formula & symmetry & case & method & remark & workfunction [eV] & measured \\
\hline
NiSe & P63/m & (0001) surface, 5.6 Å film & GAM & - & 4.92 & - \\
TiCoGe & P63mc & (10-10) surface, 13.7 Å film & DFT (r2SCAN) & - & 4.74 & - \\
BaPd2Au & R-3m & (10-10) surface, 8.0 Å film & optB88-vdW & - & 3.89 & - \\
Ti2MoGe6 & C222 & (001) surface, 13.4 Å film & HSE12 & - & 3.98 & - \\
Ru$_{6}$Pt & C2/m & (100) surface, 8.8 Å film & hybrid DFT (HSE06) & - & 4.64 & - \\
CuIn2Sb2 & P21/c & (001) surface, 11.2 Å film & DFT (r2SCAN) & - & 3.95 & - \\
Ti4InGeC2 & P-6m2 & (11-20) surface, 6.2 Å film & r2SCAN+SOC & - & 3.38 & - \\
MoRu$_{2}$Ni & Imm2 & (100) surface, 8.1 Å film & DFT (r2SCAN) & - & 4.37 & - \\
Sc$_{3}$RhGaAl$_{2}$Sn$_{2}$ & - & (010)-oriented slab, about 12 Å thick ({10-10} on the underlying hexagonal axes), with Hf for the outermost Sc & hybrid DFT (HSE06) & - & 3.88 & - \\
In$_{3}$AsS$_{2}$ & Immm & (001) surface, 11.9 Å film & DFT (LDA) & - & 4.66 & - \\
CrRh3 & Pm-3m & (111) surface, 4.3 Å film & r2SCAN+rVV10 & doubtful & 5.03 & - \\
WMo2ReSe8 & Pm, no. 6 & sheet, 1 layer thick & optB86b-vdW & - & 3.93 & - \\
RhSb & - & (001) film, about 10 Å thick, with Ge for the outermost Sb & TM & - & 4.41 & - \\
Au$_{5}$Ag$_{6}$Cu & Immm & (001) surface, 6.0 Å film & DFT (r2SCAN) & - & 4.57 & - \\
Sc$_{5}$RhPd$_{4}$ & P4/mmm & (110) surface, 9.2 Å film & r2SCAN+SOC & - & 3.69 & - \\
TaGeTe$_{4}$ & Cmc2$_{1}$ & two-dimensional structure, 2 layers & DFT (r2SCAN) & - & 4.57 & - \\
FePd$_{2}$Au & P4/mmm & (110) surface, 5.9 Å film & BLYP & - & 4.41 & - \\
Pd$_{6}$AuZn$_{2}$ & Fmmm & (001) surface, 12.0 Å film & hybrid DFT (HSE06) & - & 4.89 & - \\
ZrTiAg & I4mm & (110) surface, 8.7 Å film & hybrid DFT (HSE06) & - & 3.69 & - \\
NbCu$_{2}$ & P6/mmm & (10$\bar{1}$1) surface, 10.5 Å film & hybrid DFT (HSE06) & - & 4.25 & - \\
VW$_{8}$Mo$_{4}$ & R$\bar{3}$m & (0001) surface, 11.7 Å film & hybrid DFT (HSE06) & - & 4.07 & - \\
TaMo$_{4}$Se$_{10}$ & P1 & two-dimensional structure, 2 layers & r2SCAN+D3(BJ) & - & 5.61 & - \\
RuNi5 & Pmmn & (001) surface, 10.0 Å film & DFT-PBEsol & - & 4.61 & - \\
TiRuPtAl & P4mm & (110) surface, 8.9 Å film & DFT (r2SCAN) & - & 4.59 & - \\
Hf$_{2}$ZnC & R$\bar{3}$m & (11$\bar{2}$0) surface, 6.5 Å film & SG4 & - & 3.21 & - \\
AgIn12Bi6 & R-3 & (0001) surface, 9.2 Å film & hybrid DFT (HSE06) & - & 3.87 & - \\
HfVGa & P4/nmm & (100) surface, 5.5 Å film & DFT (r2SCAN) & - & 3.91 & - \\
rock-salt ThN & Fm$\bar{3}$m & (001) surface, 12.8 Å film & DFT-PBEsol & - & 1.78 & ThN (Fm-3m): work function = 3.1 eV \\
CsPtF$_{6}$ & R$\bar{3}$m & (11$\bar{2}$0) surface, 12.0 Å film & DFT (r2SCAN) & - & 8.24 & - \\
Sc3S2 & R-3m & (11-20) surface, 7.1 Å film & DFT (r2SCAN) & - & 3.06 & - \\
Ba$_{3}$Sr$_{2}$Ca & Cmmm & (100) surface, 9.9 Å film & hybrid DFT (HSE06) & - & 2.40 & - \\
Ti$_{3}$Ga & Pmmn & (100) surface, 9.2 Å film & hybrid DFT (HSE06) & - & 4.42 & - \\